Calculated properties

C20H17ClN2O4 [P1], at 1.5 GPa by rVV10 → distance from O to its farthest first-shell neighbor 1.498 Å, relative volume variation -7.470 %